With DFT (r2SCAN), we obtain for Bi on Si's site next to interstitial N in diamond cubic Si (space group Fd-3m) (charge 0, Cs symmetry) a mean bond length d_N–Si from the defect N to its 3 nearest Si atoms (64-atom host supercell, 1×1×1 k-mesh) of 1.733 Å and a total spin moment m_spin of 0 μB.